When the (11-20) surface of Au5CuSn6 (space group P-31m) (11.2 Å film) is calculated with optPBE-vdW, the calculated band gap is 0.00 eV.
We ran SCAN+rVV10 on an As-on-Co substitution in cobalt distannide (CoSn$_2$) (space group I4/mcm, #140) (substituted fraction x = 1/8) and found that its DOS near E$_F$ (about ±0.4 eV) is 0.549 states/eV per atom.
When an Al-on-Si substitution (site 4 of 7) in Si$_7$C$_3$ (space group Cm, #8) (substituted fraction x = 1/21) is calculated with r²SCAN+D3(BJ)-ATM, the DOS near E$_F$ (about ±0.4 eV) is 0.061 states/eV per atom.
We ran r²SCAN on SnLi$_6$Si$_2$F$_{18}$ (space group P3, #143) and found that its ΔH$_{mix}$ relative to Li$_2$SnF$_6$ (P321) and Li$_2$SiF$_6$ (P321) is 3.445 meV atom⁻¹.